1. AuC2N3 [Cmcm], +1.2% equibiaxial strain in (001): evGW@r²SCAN computed minimum vertical band gap 5.020 eV
2. Sr4GeSI2 [P2/m]: r²SCAN+rVV10 computed minimum vertical band gap 0.288 eV